Computed values

At the r2SCAN level, CCdN$_{2}$ (I$\bar{4}$m2) shows a length of lattice vector a of 3.704 Å, a c-axis lattice parameter of 9.751 Å, a crystallographic density D$_{x}$ of 3.784 g/cm³ and an average nearest-neighbour interatomic distance of 1.472 Å.

At the PET-OMAD-S (machine-learned potential) level, A15 Cr$_{3}$Pt (remark: without LO-TO splitting) shows an ω$_{max}$(Γ) of 266 cm⁻¹.